r2SCAN+rVV10 predicts that an Au_Cu center (site 3 of 4) in Cu₆HfZr (space group No. 25) (sublattice concentration 1/24) has a substitution energy of -0.55 eV.

DFT (r2SCAN) predicts that a Si_C center (next to 2 W) in C₂WY (space group No. 62) (sublattice concentration 1/16) has a substitution energy of 2.38 eV.

hybrid DFT (HSE06) gives Cd substituting for Au in Y3AuZn2 (space group P-3m1) (1 in 6) a substitution energy of 1.05 eV.

BEEF-vdW gives Li substituting for Zn in CaZnSi (space group P63/mmc) (1 in 8) a substitution energy of 0.32 eV.